crystal	system	theory	remark	result
O_i near the a-HfO2/a-Al2O3 interface	in amorphous Al2O3, 0.3 Å from interface 2, coordinated by 2 Al and 1 Hf in charge state 0 and by 2 Al and 1 Hf in charge state -2	HSE06 hybrid DFT	one site in one model; this method missed its lab check	isotropic O-17 hyperfine coupling of the atom with the most spin (charge state -1) -77.0 MHz
O_i near the a-HfO2/a-InGaZnO4 interface	in amorphous HfO2, 5.5 Å away from interface 2, relaxed coordination 2 × Hf + 1 × O in charge state +2 and 3 × Hf in charge state -2	HSE06 hybrid DFT	one site in one model; its depth differs with its charge; this method missed its lab check	isotropic O-17 hyperfine coupling of the atom with the most spin (charge state +1) -44.7 MHz
Zn substituting for Al near the a-Al2O3/a-InGaZn4O7 interface	d = 0.1 Å from interface 2 into a-Al2O3, local coordination 4 × O	HSE06 hybrid DFT	one site in one model; this method missed its lab check	isotropic O-17 hyperfine coupling of the atom with the most spin (charge state 0) -52.1 MHz